## MgNi4Al8 (C2/m)
r2SCAN meta-GGA results
density of states within about 0.4 eV of the Fermi level: 0.309 states/eV per atom

## Pd5InSe (P4/mmm, No. 123), Te at the Se position (Te_Se), 1 of 4 replaced
r2SCAN-L results
density of states within about 0.4 eV of the Fermi level: 0.418 states/eV per atom

## Sr2AgPdAu8 (P-6m2)
HSE06 hybrid DFT results
remark: doubtful
density of states within about 0.4 eV of the Fermi level: 0.280 states/eV per atom

## Rh4Cu3NiAl4 (Amm2, No. 38)
r2SCAN meta-GGA results
density of states within about 0.4 eV of the Fermi level: 0.471 states/eV per atom
energy of mixing from RhCuAl and RhNiAl in the Fmmm structure: 11.11 meV/atom